When a (100) slab of Zr<sub>3</sub>Ta<sub>2</sub>C<sub>5</sub> (C2/m, monoclinic) (18.7 Å film) is calculated with GGA-PBEsol, the workfunction is 4.59 eV. We ran LAK on a (010) slab of Pb<sub>3</sub>S<sub>2</sub>Te (C2/c, monoclinic) (6.5 Å film) and found that its workfunction is 4.47 eV. We ran HSE on a (100) slab of ScHfTi<sub>2</sub>Sb<sub>2</sub> (I4mm, tetragonal) (5.9 Å film) and found that its workfunction is 3.84 eV. When a (110) slab of Ag<sub>7</sub>Cu<sub>3</sub> (P4mm, tetragonal) (4.0 Å film) is calculated with r2SCAN+SOC, the workfunction is 4.32 eV. When the (110) surface of TiTaMn (I4mm) (10.7 Å film) is calculated with GGA-PBEsol, the workfunction is 4.53 eV. We ran SOGGA on a (010) surface slab of Ba<sub>3</sub>Cu<sub>2</sub>O<sub>5</sub> (about 8 Å thick (on the ordered crystal's own axes)) and found that its workfunction is 3.21 eV. When a (001) slab of Ti<sub>5</sub>VRh<sub>6</sub> (Immm, orthorhombic) (12.1 Å film) is calculated with HSE, the workfunction is 4.31 eV. When a (001) slab of β-TiCu<sub>4</sub> (6.4 Å film) is calculated with r²SCAN, the workfunction is 4.78 eV. When a (101) slab of Rh<sub>5</sub>Zn (P4/mmm, tetragonal) (13.1 Å film) is calculated with HSE12s, the workfunction is 4.60 eV. When a (110) surface slab of Nb<sub>8</sub>Pt (about 14 Å thick) is calculated with r²SCAN, the workfunction is 4.58 eV. We ran rev-vdW-DF2 on a (100) slab of ScV<sub>2</sub> (I4/mmm, tetragonal) (7.9 Å film) and found that its workfunction is 3.40 eV. When a (11-20) slab of La<sub>2</sub>AgIn<sub>3</sub> (P3m1, trigonal) (4.9 Å film) is calculated with DFT-LDA, the workfunction is 3.91 eV. We ran optB88-vdW on the (110) surface of Sr2Au2Bi (Cmmm) (13.5 Å film) (remark: doubtful) and found that its workfunction is 2.99 eV. We ran r²SCAN on a (001) slab of Rh<sub>8</sub>Co (I4/mmm, tetragonal) (3.7 Å film) (remark: not the ground state; doubtful) and found that its workfunction is 4.84 eV. When the (101) surface of V8Mo (I4/mmm) (8.5 Å film) is calculated with HSE, the workfunction is 3.81 eV. When a (110) slab of Sc<sub>5</sub>GeTe<sub>4</sub> (I4/m, tetragonal) (12.9 Å film) is calculated with HSE12s+SOC, the workfunction is 3.12 eV.